DFT results

We ran harmonic transition-state theory on r²SCAN+rVV10//rev-vdW-DF2 on the reaction Ru(CH2CHCH2)2(cod)* → Ru(CH2CHCH2)(CH2CCH2)(cod)* + H* on Ru(0001) precovered with 1.9 CH2CHCH2 per nm² (1.59 nm² cell, cod: 1,5-cyclooctadiene) (remark: the same calculation in rev-vdW-DF2 missed its lab check on clean surfaces' barriers; any barrier to entering the layer is left out; may be too fast, as any rise to the separated fragments isn't counted) and found that its log10 of the probability of reaction per impinging gas molecule at 300 °C, provided the layer does not block it is 0.0. When CH₃OH(ads) → CH₂OH(ads) + H(ads) on acetylacetonate-covered Rh(111) (1.9 ligands/nm²) (1.57 nm² cell, acac: acetylacetonate) is calculated with harmonic transition-state theory on rev-vdW-DF2 (remark: this method missed its lab check on clean surfaces' barriers; the barrier may be too high, as the path starts above the reactants' lowest state; any barrier to entering the layer is left out), the log10 of the probability of reaction per impinging gas molecule at 300 °C, provided the layer does not block it is -1.6.